## α-cristobalite SiO2(101) slab with 4.9 single Si–OH groups per square nanometer of surface, reaction O-SiH3* + HCOOH → O-SiH2(O2CH)* + H2 (co-reactant's ligand exchange; following O-H* + SiH3(NiPr2) → O-SiH3* + HNiPr2; the grafted Si is bonded to one O of the surface), simulation box cross-sectional area: 1.63 nm2
HSE06-D3(BJ)//r2SCAN+rVV10 results
remark: not checked against measurements
adsorption energy E_ads of the reactant (negative = exothermic): -0.76 eV
E(separated products) − E(separated reactants): -0.78 eV
overall reaction energy at the most favourable site found (isolated reactants → isolated products): -1.14 eV
energy of the adsorbed products relative to the separated reactants, prior to desorption: -0.83 eV
E_des of the gas-phase product: 0.05 eV

## glassy AlOF, ligand transfer F* + Zn(C2H5)2 → C2H5* + ZnF(C2H5), which hands C2H5 to a top Al atom (originally bonded to 4 F and 2 O), periodic surface cell, 1.39 nm² in area
rev-vdW-DF2//r2SCAN+rVV10 results
remark: not checked against measurements; one site of one small amorphous model; the starting site has a lower form
E_ads before reaction (negative = bound): -0.51 eV
ΔE_rxn (separated reactants → adsorbed products, before desorption): 0.29 eV
net reaction energy including product desorption, relative to the separated reactants, for the lowest-energy surface form found: 1.06 eV

## Si(100)-(2×1), with one Br on each dimer atom, etch step (*Si)2(*SiBr)SiBr + Cl2(g) → (*Si)2SiBrCl + *SiBrCl (Cl2 breaking the Si-Si dimer bond), 1.18 nm² cell
r2SCAN+rVV10 results
remark: not checked against measurements
adsorption energy E_ads before reaction (negative = exothermic): -0.20 eV
energy of the product state with respect to the non-interacting reactants: -0.93 eV

## Ge(110) with H termination away from the reaction site, reaction SiF4(g) → SiF3* + F* (dissociative adsorption) at two bonded surface atoms (bare Ge and bare Ge), slab model with a 1.36 nm² lateral cell
HSE06-D3(BJ)//r2SCAN+rVV10 results
remark: not checked against measurements
E_ads before reaction (negative = bound): -0.28 eV
overall reaction energy, from the separated reactants to the product: -0.63 eV

## β-Si3N4(10-10) with 4.5 × 10¹⁴ NH2/cm² and 4.5 × 10¹⁴ NH/cm², etch step (*N)3SiF + HF(g) → (*N)2SiF2 + *NH (HF breaking the Si-N back bond, with a neighbouring group of the surface as the proton's relay), simulation box with 1.32 nm² in-plane area
rev-vdW-DF2//r2SCAN+rVV10 results
remark: not checked against measurements
adsorption energy E_ads before reaction (negative = exothermic): -0.92 eV
energy of the product state with respect to the non-interacting reactants: -0.33 eV
reaction energy ΔE at the best site identified (product minus isolated reactants): -0.61 eV

## fluorinated β-Ga2O3(010), with 11.6 F per nm², ligand transfer F* + SiBr(CH3)3 → Br* + SiF(CH3)3, which hands Br to a top Ga atom (originally bonded to 3 F and 2 O), 1.37 nm² cell
RPBE//r2SCAN+rVV10 results
remark: not checked against measurements; the surface is metastable, as it has a lower form
E_ads before reaction (negative = bound): 0.20 eV
ΔE_rxn (separated reactants → adsorbed products, before desorption): -0.13 eV
net reaction energy including product desorption, relative to the separated reactants, for the lowest-energy surface form found: -0.75 eV

## amorphous Al2O3 with an unpassivated surface, ligand transfer O* + Hacnac → O-H* + acnac* (acnac = 4-iminopent-2-en-2-olate), which hands acnac to a top Al atom (originally bonded to 3 O), periodic surface cell, 1.11 nm² in area
ωB97M-V//r2SCAN+rVV10 results
remark: not checked against measurements; one patch of a glass that a learned potential made
E_ads before reaction (negative = bound): -2.18 eV
reaction energy ΔEr from the isolated reactants to the product: -2.50 eV
reaction energy relative to the separated reactants, surface in its most stable configuration found: -2.87 eV

## H-terminated Si(001)-(2×1), reaction GeH3SiH3(g) + H* → GeH3* + SiH4(g) (exchange with a surface group; the molecule's Ge atom gives one of its own H atoms to the leaving group, and takes the surface's) at a surface Ge atom next to Si, simulation box cross-sectional area: 2.36 nm2
HSE06-D3(BJ)//r2SCAN+rVV10 results
remark: not checked against measurements
adsorption energy E_ads of the reactant (negative = exothermic): -0.53 eV
E(separated products) − E(separated reactants): -0.50 eV
energy of the adsorbed products relative to the separated reactants, prior to desorption: -0.82 eV
E_des of the gas-phase product: 0.31 eV

## hydroxylated monoclinic HfO2(-111), with 2.3 terminal OH and 2.3 bridging OH per nm², reaction O-H* + Si2H6 → O-SiH3* + SiH4 (first ligand exchange), 1.31 nm² cell
r2SCAN+rVV10 results
remark: not checked against measurements
adsorption energy E_ads of the reactant (negative = exothermic): -0.74 eV
E(separated products) − E(separated reactants): -1.23 eV
overall reaction energy at the most favourable site found (isolated reactants → isolated products): -1.35 eV
energy of the adsorbed products relative to the separated reactants, prior to desorption: -1.67 eV
E_des of the gas-phase product: 0.44 eV